With r2SCAN, we obtain for Sc6PTe3S2 (C2/m) an optical dielectric constant (real part, 633 nm) of 3.1 and an Im(ε) at 633 nm of 14.
Calculations on BaSr2SnN (P4/mmm) with r²SCAN+rVV10 yield an optical dielectric constant (real part, 633 nm) of 7.4 and an Im(ε) at 633 nm of 3.2.
Calculations on Ca2Pt4CuSi3 (P-4m2) with r2SCAN yield an optical dielectric constant (real part, 633 nm) of -7.0 and an Im(ε) at 633 nm of 13.
With r2SCAN, we obtain for LaSc2O2N (P-3m1) an optical dielectric constant (real part, 633 nm) of -7.3 and an Im(ε) at 633 nm of 4.4.
Calculations on MgRh2B (Pmma) with r2SCAN yield an optical dielectric constant (real part, 633 nm) of -2.0 and an Im(ε) at 633 nm of 16.
Calculations on IrPt2Sb6 (P-31m) with r2SCAN yield an optical dielectric constant (real part, 633 nm) of 21 and an Im(ε) at 633 nm of 32.
With r²SCAN+U, we obtain for Eu2VO4 (C2/m) an optical dielectric constant (real part, 633 nm) of 3.1 and an Im(ε) at 633 nm of 0.35.
With r2SCAN, we obtain for RuPt (R-3m) an optical dielectric constant (real part, 633 nm) of -36 and an Im(ε) at 633 nm of 36.
With r2SCAN, we obtain for Ru5Ir3 (Pmm2) an optical dielectric constant (real part, 633 nm) of 2.2 and an Im(ε) at 633 nm of 46.
With r2SCAN, we obtain for Y2AlSnC (P4/mmm) an optical dielectric constant (real part, 633 nm) of 1.9 and an Im(ε) at 633 nm of 20.
Calculations on La2Ir3Si5 (Ibam) with r2SCAN yield an optical dielectric constant (real part, 633 nm) of 4.5 and an Im(ε) at 633 nm of 13.
Calculations on Y5GeS4 (I4/m) with r2SCAN yield an optical dielectric constant (real part, 633 nm) of 2.0 and an Im(ε) at 633 nm of 3.1.
Calculations on ordered W0.5Mo0.5B (Amm2) with r2SCAN yield an optical dielectric constant (real part, 633 nm) of -11 and an Im(ε) at 633 nm of 22.
Calculations on Sc3S4 (C2/m) with r2SCAN yield an optical dielectric constant (real part, 633 nm) of 4.4 and an Im(ε) at 633 nm of 1.1.
Calculations on YbAu (Pnma) with r2SCAN yield an optical dielectric constant (real part, 633 nm) of -11 and an Im(ε) at 633 nm of 12.
Calculations on BaIrZn2Al (P4/mmm) with r2SCAN yield an optical dielectric constant (real part, 633 nm) of 14 and an Im(ε) at 633 nm of 7.5.
With r2SCAN, we obtain for Pd7Ga2Sn (I4/mmm) an optical dielectric constant (real part, 633 nm) of -5.5 and an Im(ε) at 633 nm of 18.
With r2SCAN, we obtain for Sc5CP2 (Pbam) an optical dielectric constant (real part, 633 nm) of 2.8 and an Im(ε) at 633 nm of 8.9.
Calculations on Nb2CoAl3 (P6_3/mmc) with r2SCAN yield an optical dielectric constant (real part, 633 nm) of 2.9 and an Im(ε) at 633 nm of 23.
With r²SCAN+rVV10, we obtain for Y2Bi (I4/mmm) an optical dielectric constant (real part, 633 nm) of 5.5 and an Im(ε) at 633 nm of 9.3.
With r2SCAN, we obtain for Sc4PdAg (F-43m) an optical dielectric constant (real part, 633 nm) of -0.41 and an Im(ε) at 633 nm of 23.
Calculations on ordered HfGa1.5Al1.5 (Pmmm) with r2SCAN yield an optical dielectric constant (real part, 633 nm) of -4.8 and an Im(ε) at 633 nm of 14.
With r2SCAN, we obtain for Zr3GaAl3 (C2/m) an optical dielectric constant (real part, 633 nm) of 3.5 and an Im(ε) at 633 nm of 18.
Calculations on ZrNbB3 (Cmcm) with r2SCAN yield an optical dielectric constant (real part, 633 nm) of 4.1 and an Im(ε) at 633 nm of 22.
With r2SCAN, we obtain for Rh3IrIn4 (P4/mmm) an optical dielectric constant (real part, 633 nm) of 0.43 and an Im(ε) at 633 nm of 15.
With r²SCAN+rVV10, we obtain for V2CTe2 (R-3m) an optical dielectric constant (real part, 633 nm) of 7.6 and an Im(ε) at 633 nm of 22.
Calculations on MgSnSb (Cm) with r²SCAN+rVV10 yield an optical dielectric constant (real part, 633 nm) of 15 and an Im(ε) at 633 nm of 10.
Calculations on La2Ni3GaSn4 (P-4m2) with r2SCAN yield an optical dielectric constant (real part, 633 nm) of 1.6 and an Im(ε) at 633 nm of 16.
With r2SCAN, we obtain for Heusler ScCu2In (Fm-3m) an optical dielectric constant (real part, 633 nm) of -3.9 and an Im(ε) at 633 nm of 16.
With r2SCAN, we obtain for SrZn4Sn3 (P4/mmm) an optical dielectric constant (real part, 633 nm) of 0.80 and an Im(ε) at 633 nm of 17.
With r2SCAN, we obtain for Ca2Rh2Sn (C2/c) an optical dielectric constant (real part, 633 nm) of 0.33 and an Im(ε) at 633 nm of 20.
With r2SCAN, we obtain for Sr5Al6 (P-6m2) an optical dielectric constant (real part, 633 nm) of -0.85 and an Im(ε) at 633 nm of 17.